- Ca2ZnSn (P4/mmm): HSE12s volume 27.3 Å³ per atom
- AuLaY$_{4}$ (No. 123): HSEsol+SOC theoretical band gap 0.00 eV
- SrZnSi2N4 (I-4): DFT-PBEsol volume 11.7 Å³ per atom
- Pb$_{3}$Se$_{3}$TeZn (No. 160), on the lattice of Pb3CdSe3Te: MACE-MPA-0 (machine-learned potential) (remark: without LO-TO splitting) highest zone-center phonon 155 cm⁻¹
- ordered Al$_{2}$S$_{2}$Te$_{0.5}$Se$_{0.5}$ (No. 8), -3% biaxial strain in the (100) plane: HSEsol theoretical band gap 1.21 eV
- ordered Rb$_{0.25}$K$_{0.5}$Na$_{0.25}$Br (No. 10), +1.5% biaxial strain in the (001) plane: r²SCAN+D3(BJ)-ATM static dielectric constant 6.5
- KScSeTe (No. 160): CAM-B3LYP theoretical band gap 4.36 eV
- Sr2SeTe (P4/mmm): DFT-r2SCAN density 4.603 g/cm³, mean distance to the nearest neighbour 3.253 Å, lattice constant a 4.601 Å, lattice constant c 6.507 Å, mean distance from the Sr site to its 6 nearest neighbours 3.253 Å
- stannite Cu2CdSiTe4 (I-42m), -3% uniaxial strain along [100]: sX-LDA volume 27.4 Å³ per atom
- CaZnAl (P4/nmm): SCAN+rVV10 formation energy -0.29 eV per atom
- SnPbSSe (Cm): DFT-r2SCAN (remark: doubtful: the cells may differ in a second way, such as a distortion that only some of them made, so their differences needn't come from the stated change) highest zone-centre vibration of the computed cell 207.8 cm⁻¹
- CuMg (No. 123): r²SCAN-L volume 15.2 Å³ per atom
- InRu$_{2}$Y$_{3}$ (No. 123), +2% biaxial strain in the (110) plane, other dimensions held: DFT-HSE06 theoretical band gap 0.00 eV
- BaCuGe$_{2}$Pt (No. 119): r²SCAN+SOC formation energy -0.54 eV per atom
- α-quartz O$_{2}$Si, +2.25% shear strain between [1-100] and [0001]: DFT-PBEsol energy relative to the unstrained cell 1.118 meV/atom, shear stress 1.246 GPa
- ordered Mg$_{0.5}$Zn$_{0.5}$S$_{0.75}$Se$_{0.25}$ (No. 156): DFT-PBEsol lowest optical phonon at the zone centre (negative if imaginary) 39.83 cm⁻¹, mean electronic relative permittivity 5.321, long-wavelength refractive index (mean over directions) 2.307, birefringence (extraordinary less ordinary index) -0.043
- rhombohedral BiFeO$_{3}$ (No. 161), -2% biaxial strain in the (10-10) plane: DFT-PBEsol theoretical band gap 0.74 eV
- ordered MgSe$_{0.5}$Te$_{0.5}$ (No. 156): vdW-DF3-opt2 lowest optical phonon at the zone centre (negative if imaginary) 45.93 cm⁻¹
- F$_{6}$GeNi (No. 148): GW (G₀W₀@r²SCAN) theoretical band gap 7.14 eV
- Pb3ZnSe2Te2 (R3m): DFT-r2SCAN formation energy -0.50 eV per atom
- Bi2GeO5 (Cmc21), +1% biaxial strain in the (001) plane: PET-MAD-S 1.6 (machine-learned potential) energy relative to the unstrained cell 1.503 meV/atom, mean in-plane stress, positive in tension 1.609 GPa
- MgScCuPt (P4mm): rSCAN (remark: doubtful) mean Fermi velocity 5.889 10⁵ m/s
- WFe3Si2 (P4/mmm), +1.5% uniaxial strain along [100]: DFT-r2SCAN density of states within about 0.2 eV of the Fermi level 0.405 states/eV per atom, uniaxial stress, positive in tension 6.482 GPa
- Ag$_{2}$Al (No. 11): DFT (LDA) volume 15.7 Å³ per atom